DFT results

Ta2C (space group P-3m1, No. 164), Ag diffusing by the vacancy mechanism, Ta-site substitutional–vacancy pair, vacancy also on the Ta site by DFT (r2SCAN) (remark: this method missed its lab check) => activation energy of diffusion at a fixed vacancy concentration 2.57 eV